- InGaTe5 (space group Cmc21): DFT (r2SCAN) (remark: doubtful: it includes the strain energy of another functional's geometry) energy of mixing from Ga2Te5 and In2Te5 in the Cmc21 structure 3.410 meV/atom